Ca5Zn4 in P21/c; r²SCAN; average Bader charge of Ca: 1.29 e; average Bader charge of Zn: -1.62 e
ordered Hg0.5Zn0.5Te in Pmn21; r2SCAN+rVV10; average Bader charge of Hg: 0.17 e; average Bader charge of Zn: 0.60 e; average Bader charge of Te: -0.38 e
VRu2Pd in P4/mmm; r²SCAN; average Bader charge of V: 1.22 e; average Bader charge of Ru: -0.31 e; average Bader charge of Pd: -0.60 e
Br7Cs2InSn2 in I4/mmm; r2SCAN+rVV10; average Bader charge of Cs: 0.87 e; average Bader charge of In: 0.83 e; average Bader charge of Sn: 1.17 e; average Bader charge of Br: -0.70 e
BiSb3Se2Y6 in C2/m; r2SCAN+rVV10; average Bader charge of Y: 1.72 e; average Bader charge of Bi: -1.72 e; average Bader charge of Sb: -1.83 e; average Bader charge of Se: -1.57 e
As2Ni4Sc in P42/mnm; r²SCAN; average Bader charge of Sc: 1.62 e; average Bader charge of Ni: -0.05 e; average Bader charge of As: -0.70 e
Ag3FrK2P2 in R-3m; r2SCAN+rVV10; average Bader charge of Fr: 0.72 e; average Bader charge of K: 0.77 e; average Bader charge of Ag: -0.10 e; average Bader charge of P: -0.99 e
NaFe3(CO3)4 in R32; r2SCAN+U; average Bader charge of Na: 0.90 e; average Bader charge of Fe: 1.75 e; average Bader charge of C: 2.40 e; average Bader charge of O: -1.31 e
BaFePoO6 in C2; r2SCAN+U; average Bader charge of Ba: 1.71 e; average Bader charge of Fe: 1.97 e; average Bader charge of Po: 2.97 e; average Bader charge of O: -1.11 e
BaO8V2Zn2 in R-3; r²SCAN; average Bader charge of Ba: 1.68 e; average Bader charge of Zn: 1.42 e; average Bader charge of V: 2.23 e; average Bader charge of O: -1.12 e
Ag2Cl6CuRh in P1; r2SCAN+rVV10; average Bader charge of Ag: 0.60 e; average Bader charge of Cu: 0.71 e; average Bader charge of Rh: 0.99 e; average Bader charge of Cl: -0.48 e
Ca2Fe3O24P6Sb in R3; r2SCAN+U; average Bader charge of Ca: 1.69 e; average Bader charge of Fe: 2.09 e; average Bader charge of Sb: 3.25 e; average Bader charge of P: 3.90 e; average Bader charge of O: -1.51 e
KZr(HPO4)(PO4) in P2/c; r²SCAN; average Bader charge of K: 0.90 e; average Bader charge of Zr: 2.83 e; average Bader charge of H: 0.67 e; average Bader charge of P: 3.90 e; average Bader charge of O: -1.53 e
GeI2N2 in C2/m; r2SCAN+rVV10; average Bader charge of Ge: 0.75 e; average Bader charge of N: -0.01 e; average Bader charge of I: -0.36 e
C3H7Br2NO2Pb in P21/c; r2SCAN+rVV10; average Bader charge of N: -1.14 e; average Bader charge of H: 0.25 e; average Bader charge of Pb: 1.33 e; average Bader charge of C: 0.65 e; average Bader charge of O: -1.28 e; average Bader charge of Br: -0.67 e
RbS2Sc in R-3m; r²SCAN; average Bader charge of Rb: 0.80 e; average Bader charge of Sc: 1.90 e; average Bader charge of S: -1.35 e
C12H18 in P-1; r2SCAN+rVV10; average Bader charge of C: -0.03 e; average Bader charge of H: 0.02 e
BaTe6Y4 in Cmcm; r2SCAN+rVV10; average Bader charge of Ba: 1.40 e; average Bader charge of Y: 1.74 e; average Bader charge of Te: -1.40 e
As2CaTi in R-3m; r²SCAN; average Bader charge of Ca: 1.39 e; average Bader charge of Ti: 1.57 e; average Bader charge of As: -1.48 e
Au2SnTe in P21/m; r2SCAN+rVV10; average Bader charge of Au: -0.38 e; average Bader charge of Sn: 0.79 e; average Bader charge of Te: -0.03 e
Cu2Pt in C2/m; r²SCAN; average Bader charge of Pt: -0.56 e; average Bader charge of Cu: 0.28 e
O6SrTi2Zn in C2/c; r²SCAN; average Bader charge of Sr: 1.66 e; average Bader charge of Zn: 1.34 e; average Bader charge of Ti: 2.27 e; average Bader charge of O: -1.26 e
AgGa12Zn6 in R-3; r²SCAN; average Bader charge of Ag: -0.31 e; average Bader charge of Zn: 0.05 e; average Bader charge of Ga: 0.00 e
Ag2LaY2 in Cmcm; r²SCAN; average Bader charge of La: 1.09 e; average Bader charge of Y: 1.05 e; average Bader charge of Ag: -1.57 e